Within RPBE//r2SCAN+rVV10, a neutral Al atom on Si's site in 4H-SiC(0001):H (0.98 nm² cell) (remark: r2SCAN+rVV10 missed its lab check) is found to have a segregation energy from the fifth atomic layer to the top atomic layer (negative if favourable) of 0.38 eV, a segregation energy E_seg in the third atomic layer relative to the fifth (negative if favourable) of 0.01 eV and a segregation energy from the fifth atomic layer to the top atomic layer, with that site's H gone to the gas as ½ H2 (negative if favourable) of -0.58 eV.
A surface Si atom (bonded to 2 Si and 4 Ti, and to O of the adsorbate; level with the adsorbate-free surface's top heavy atom) beside intact adsorbed O2 on clean C54 TiSi₂(001) surface (coverage 0.64 per nm²) was studied in r2SCAN+rVV10 (remark: the thin slab distorts; the surface is metastable, as it has a lower form; at best metastable, as a reacted form is lower), where its shortest Si-Si bond distance equals 2.54 angstrom, its length of the longest silicon–silicon bond equals 2.56 angstrom, its shortest Si–Ti bond length equals 2.60 angstrom, its longest Si–Ti bond length equals 2.88 angstrom and its bond length between surface Si and adsorbate O equals 1.73 angstrom.
the product complex of the gas-phase ligand exchange MoOCl3 + AlI3 → MoOCl2I + AlClI2 (doublet) was studied in ωB97X-D3(BJ), where its N_α − N_β on the first reactant fragment equals 0.88.
Within ωB97M-V/SMD//B3LYP-D4, the second intermediate in the aqueous cleavage of the Si-N bond of Si(NHSiH3)2F-NHSiH3 (a cluster model of silicon nitride) by water (helped by NH4⁺) (3 further explicit waters, etchant at 1 mol/L, associative path; at this point: adduct) is found to have a Si(central)–N(leaving) Wiberg index of 0.51, an intrinsic atomic orbital partial charge on the central silicon atom of 1.79 e, an IAO charge on the leaving N of -0.93 e and a Wiberg bond order of the new Si–O bond of 0.44.
Within PBEsol, Pd ad-cluster of 5 atoms on Ta(110) (unreacted with the surface) (remark: the same calculation in r2SCAN+rVV10 missed its lab check) is found to have an energy of the heaped or upright form less the flat-lying form of 2.48 eV.
Within ωB97X-D3(BJ), gaseous MoO2⁺ (doublet, cation of: molybdenum dioxide) is found to have a Mo(center)–O(ligand) distance of 1.641 angstrom and a θ_O-Mo-O of 107 degrees.
Within ωB97M-V/SMD//B3LYP-D4 with no outer waters and a literature proton hydration energy, the aqueous equilibrium [CdF3(H2O)2]⁻ ⇌ [CdF3(OH)]²⁻ + H2O + H⁺ (remark: this method missed its lab check; the method's mean absolute error on like measurements is 4.1 log units) is found to have a pKa value at 25 °C of 12.1 and a ΔG° of reaction at 25 °C of 69.3 kJ mol⁻¹.
Within r2SCAN+rVV10, butylphosphonic acid adsorbed on amorphous HfO₂ with 6.7×10¹⁴ OH/cm² (1.19 nm² cell) (remark: not checked against measurements; one patch of a glass that a learned potential made) is found to have an adsorption energy for molecular (undissociated) adsorption, negative if favorable of -2.20 eV.
iridium (space group #225) (in tension along [100], other stresses relaxed) was studied in PBEsol (remark: the same calculation in r2SCAN missed its lab check; in r2SCAN an instability sets in before the peak), where its tensile σ_ideal (first true-stress peak) equals 53.0 GPa.
Within HSE06, the molybdenum interstitial in In₄AsP₃ (space group #215) (an ordered alloy) (remark: a lower state may be missing; a charge may not be stable; this method missed its lab check on levels) is found to have a zero-phonon energy for hole capture at a centre of charge +1 of 0.78 eV, a d_FC (hole capture, initial charge state +1) of 0.17 eV, an average phonon energy ⟨ħω⟩ for hole trapping at a defect of charge +1 of 22 meV, a lower bound on the electron–phonon coupling strength (Huang–Rhys S) for hole capture at defect charge +1 of 7.8, a classical barrier for nonradiative hole capture in charge state +1 of 0.56 eV and a PL peak position for radiative hole capture by the +1 charge state of 0.61 eV.
CH₃CCH adsorbed on the N/Ti termination of TiN(100) was studied in optB88-vdW//rev-vdW-DF2 (remark: the same calculation in rev-vdW-DF2 missed its lab check on binding energies), where its adsorption Gibbs free energy ΔG_ads(T, p) at T = 200 °C and p = 10 Pa, harmonic approximation equals 0.68 eV, its adsorption Gibbs free energy ΔG_ads(T, p) at T = 300 °C and p = 10 Pa, harmonic approximation equals 0.94 eV and its adsorption Gibbs free energy ΔG_ads(T, p) at T = 400 °C and p = 10 Pa, harmonic approximation equals 1.20 eV.
Within rev-vdW-DF2, the reaction Al(CH3)2Cl* → Al(CH3)Cl* + CH3* on Al-terminated Al3Ta(110) (remark: this method puts whole depositions too far uphill) is found to have a ΔE_r (each adsorbed species calculated separately) of 0.25 eV.